Simulation summary

ωB97M(2)//PBE0-D3(BJ) run on gas-phase reaction WCl5(NCMe) → WCl5 + MeCN, NCMe: acetonitrile (remark: this method missed its lab check; spin-orbit coupling is treated only roughly) finished: BDE at 298 K = 79.2 kJ/mol
transition-state theory on optB88-vdW//r2SCAN+rVV10 run on methylated amorphous SiO2 (a model of SiOCH), with 2.8 Si-CH3 and 1.4 OH per nm², reaction BuSH → SBu* + H* (by S-H scission, opening one of the surface's Si-O bonds; BuSH = butanethiol), 1.45 nm² cell, gas at 10 Pa (remark: r2SCAN+rVV10 missed its lab check on sticking probabilities; one patch of a glass that a learned potential made; the product can fall back, so it assumes a further step that takes 1 s; the slab may have a lower form) finished: common logarithm of the net per-site reaction rate in s⁻¹ at 150 °C, competition from other reactions ignored = -10.2, common logarithm of the net per-site reaction rate in s⁻¹ at 250 °C, competition from other reactions ignored = -10.9, common logarithm of the net per-site reaction rate in s⁻¹ at 350 °C, competition from other reactions ignored = -11.4, common logarithm of the net per-site reaction rate in s⁻¹ at 450 °C, competition from other reactions ignored = -11.7
LAK on r2SCAN geometries run on amorphous In-Ga-Zn-O (In:Ga:Zn = 10:1:1), In atom (bonded to 7 O; to 5 O without the defect; 3.96 Å from the defect) at an O vacancy holding two H (charge 0; as two H on metals; the missing O was bonded to 3 In and 1 Zn; nearest metals In at 2.1 Å, In at 2.2 Å, Zn at 2.3 Å, In at 3.1 Å and In at 3.2 Å) (remark: such values missed their lab check, which had only other elements; a learned potential made the glass; the sign means little, as η is near 1) finished: QCC C_Q for In-115 = -176 MHz
r2SCAN run on ruthenium [#194], substitutional In finished: defect relaxation volume (216-site supercell) = 6.1 Å^3, nearest defect atom–Ru distance = 2.72 Å, Bader charge on the In point-defect atom = 0.58 e
r2SCAN run on Si [Fd-3m], interstitial O at the Lomer edge dislocation, Burgers vector 1/2⟨110⟩, line along ⟨110⟩, glide plane (001), core structure: 5/7 ring, one defect per 15.4 Å of line (remark: the crystal between the cell's cores is strongly sheared) finished: distance between O and its closest neighboring atom at the core, charge 0 = 1.65 Å, Löwdin charge on O at the dislocation core in charge state 0 = -0.79 e, distance r from the core center, most stable site, charge state 0 = 2.4 Å, excess Voronoi volume of its most stable site in the clean dislocation core, for charge state 0 = 9.9 %
ωB97M-V//ωB97X-D3(BJ) run on fragmentation of gaseous Si(CF3)F2⁺ to Si(CF3)F⁺ and a neutral F atom (remark: not checked against measurements) finished: energy change on dissociation at 0 K = 5.76 eV
ωB97M-V//ωB97X-D3(BJ) run on dissociative electron attachment to gas-phase CHF2CHF yielding F⁻ and CHF2CH, parent molecule: 1,2,2-trifluoroethyl radical (remark: not checked against measurements) finished: thermodynamic threshold energy at 0 K = 1.89 eV
scalar-relativistic LDA run on isolated system of one neutral gallium atom and one neutral osmium atom, lowest state found, referenced to the free atoms (remark: not checked against measurements; lacks spin-orbit coupling, which matters here) finished: interaction energy at a separation of 1 Å = 169.1 eV, interaction energy at a separation of 1.1 Å = 104.7 eV, interaction energy at a separation of 1.2 Å = 65.20 eV, interaction energy at a separation of 1.3 Å = 40.61 eV, interaction energy at a separation of 1.4 Å = 25.03 eV, interaction energy at a separation of 1.5 Å = 14.57 eV